1. Y<sub>2</sub>MgGeO<sub>6</sub> [P2<sub>1</sub>/c]: DFT-PBE mass density 5.46 g/cc, E<sub>hull</sub> (compound itself excluded from the hull) 22 meV/atom, cohesive energy per atom 6.08 eV per atom
2. RbCo<sub>4</sub>O<sub>8</sub> [P6<sub>3</sub>/mmc]: DFT-r2SCAN mass density 4.10 g/cc, E<sub>hull</sub> (compound itself excluded from the hull) 33 meV/atom, cohesive energy per atom 4.56 eV per atom, DOS at E<sub>F</sub> 0.32 per eV per atom
3. ScCrN2 [R-3m]: DFT-PBE mass density 5.21 g/cc, E<sub>hull</sub> (compound itself excluded from the hull) -10 meV/atom, cohesive energy per atom 5.92 eV per atom
4. Sn(BH<sub>4</sub>)<sub>2</sub> [C2]: r2SCAN+rVV10 mass density 2.36 g/cc, cohesive energy per atom 3.12 eV per atom
5. CsSbP2O7 [P1]: DFT-r2SCAN mass density 3.51 g/cc, cohesive energy per atom 4.89 eV per atom
6. Pd<sub>2</sub>Pb [Pnma]: DFT-r2SCAN mass density 12.71 g/cc, E<sub>hull</sub> (compound itself excluded from the hull) 38 meV/atom, cohesive energy per atom 3.94 eV per atom, DOS at E<sub>F</sub> 0.27 per eV per atom
7. AlSb<sub>2</sub>Te<sub>2</sub>Br<sub>5</sub> [P-1]: r2SCAN+D4 mass density 4.23 g/cc, E<sub>hull</sub> (compound itself excluded from the hull) 43 meV/atom
8. Ra<sub>2</sub>SrWO<sub>6</sub> [C2/m]: DFT-r2SCAN mass density 8.30 g/cc, cohesive energy per atom 5.92 eV per atom
9. Ra<sub>2</sub>PbO<sub>4</sub> [C2/m]: DFT-r2SCAN mass density 8.20 g/cc, E<sub>hull</sub> (compound itself excluded from the hull) 90 meV/atom, cohesive energy per atom 4.48 eV per atom
10. SrCr<sub>3</sub>O<sub>4</sub> [Pm-3n]: DFT-r2SCAN mass density 5.36 g/cc, cohesive energy per atom 5.15 eV per atom
11. Y<sub>3</sub>Ge<sub>2</sub> [P4/mbm]: DFT-r2SCAN mass density 5.59 g/cc, E<sub>hull</sub> (compound itself excluded from the hull) 80 meV/atom, cohesive energy per atom 4.91 eV per atom, DOS at E<sub>F</sub> 0.54 per eV per atom
12. Co<sub>3</sub>S<sub>4</sub> [P-3m1]: DFT-r2SCAN mass density 4.23 g/cc, E<sub>hull</sub> (compound itself excluded from the hull) 115 meV/atom, cohesive energy per atom 4.14 eV per atom, DOS at E<sub>F</sub> 0.37 per eV per atom [measured: Co3S4 (linnaeite, Fd-3m): density 4.85 g/cm³]
13. Tb2AgTl [P4/mmm]: DFT-r2SCAN mass density 10.25 g/cc, E<sub>hull</sub> (compound itself excluded from the hull) 25 meV/atom, DOS at E<sub>F</sub> 0.76 per eV per atom
14. Ta<sub>4</sub>WB<sub>5</sub> [Cmcm]: DFT-PBE mass density 14.30 g/cc, E<sub>hull</sub> (compound itself excluded from the hull) -1 meV/atom, cohesive energy per atom 7.96 eV per atom, DOS at E<sub>F</sub> 0.27 per eV per atom
15. WReCl7 [C2/m]: r2SCAN+U+rVV10 mass density 4.71 g/cc, E<sub>hull</sub> (compound itself excluded from the hull) 9 meV/atom
16. TmIrGe<sub>2</sub> [Immm]: DFT-r2SCAN mass density 11.35 g/cc, E<sub>hull</sub> (compound itself excluded from the hull) -15 meV/atom, DOS at E<sub>F</sub> 0.31 per eV per atom
17. K<sub>2</sub>SrSn<sub>4</sub> [Cmc2<sub>1</sub>]: DFT-r2SCAN mass density 4.01 g/cc, cohesive energy per atom 2.75 eV per atom
18. YTaN3 [Pbam]: DFT-r2SCAN mass density 7.99 g/cc, E<sub>hull</sub> (compound itself excluded from the hull) 98 meV/atom, cohesive energy per atom 6.68 eV per atom
19. Hg3CdTe4 [Amm2]: r2SCAN+rVV10 mass density 6.94 g/cc, cohesive energy per atom 1.89 eV per atom, DOS at E<sub>F</sub> 0.002 per eV per atom
20. MnPd<sub>2</sub>F<sub>6</sub> [R3]: r2SCAN+U mass density 4.74 g/cc, E<sub>hull</sub> (compound itself excluded from the hull) 82 meV/atom
21. SrFeO<sub>4</sub> [I4<sub>1</sub>/amd]: DFT-PBE mass density 3.62 g/cc, E<sub>hull</sub> (compound itself excluded from the hull) -63 meV/atom, cohesive energy per atom 4.92 eV per atom
22. K<sub>2</sub>AsO<sub>2</sub>(N<sub>3</sub>) [Ama2]: r2SCAN+rVV10 mass density 2.79 g/cc, E<sub>hull</sub> (compound itself excluded from the hull) 182 meV/atom, cohesive energy per atom 4.00 eV per atom
23. Ba3Cu2Sc2O5Se2 [I4/mmm]: r2SCAN+rVV10 mass density 6.02 g/cc, E<sub>hull</sub> (compound itself excluded from the hull) -19 meV/atom, cohesive energy per atom 5.75 eV per atom
24. LiTbO2 [P1]: DFT-r2SCAN mass density 6.25 g/cc
25. MnVO<sub>3</sub> [Cc]: r2SCAN+U mass density 4.93 g/cc
26. Bi2GeTe4 [R-3m]: r2SCAN+D4 mass density 7.24 g/cc, E<sub>hull</sub> (compound itself excluded from the hull) 27 meV/atom [measured: density 7.54 g/cm³ (hexagonal, experimental density)]
27. OsSi<sub>2</sub> [C2/m]: DFT-r2SCAN mass density 9.65 g/cc, E<sub>hull</sub> (compound itself excluded from the hull) 72 meV/atom, cohesive energy per atom 6.23 eV per atom, DOS at E<sub>F</sub> 0.09 per eV per atom [measured: OsSi2 (orthorhombic, Cmce): density 9.66 g/cm³]
28. orthorhombic CsPbBr<sub>3</sub> [Pnma]: r2SCAN+rVV10 mass density 5.23 g/cc, E<sub>hull</sub> (compound itself excluded from the hull) -3 meV/atom, cohesive energy per atom 3.16 eV per atom [measured: density 4.86 g/cm³ (orthorhombic)]
29. CsAlCl4 [I41/a]: r2SCAN+rVV10 mass density 2.57 g/cc, E<sub>hull</sub> (compound itself excluded from the hull) 29 meV/atom, cohesive energy per atom 3.74 eV per atom
30. CsRb2Bi [Fm-3m]: r2SCAN+rVV10 mass density 4.75 g/cc, E<sub>hull</sub> (compound itself excluded from the hull) -28 meV/atom, cohesive energy per atom 1.77 eV per atom
31. LaAuSn [F-43m]: DFT-PBE mass density 8.81 g/cc, E<sub>hull</sub> (compound itself excluded from the hull) -81 meV/atom, cohesive energy per atom 4.35 eV per atom
32. LuBiCl<sub>6</sub> [P-6]: r2SCAN+rVV10 mass density 5.14 g/cc, cohesive energy per atom 3.76 eV per atom